First-principles data

| crystal | case | theory | remark | excess stress per face along the cell's 5.01 Å edge (positive if tensile) [N/m] | excess stress per face perpendicular to the cell's 5.01 Å edge (positive if tensile) [N/m] | magnitude of the shear excess stress per face along the cell's 5.01 Å edge [N/m] |
|---|---|---|---|---|---|---|
| a free-standing (001) film of 6 cation layers cut from polar orthorhombic (Pca21) HfO2 | polar axis c, with 2 × (O added as a peroxide) on each face per 26 Å² cell, faces named by its polarization as cut | r2SCAN+rVV10 | not checked against measurements; the film left that phase as it relaxed, and what it became depends on the search | -3.50 | 2.92 | 2.50 |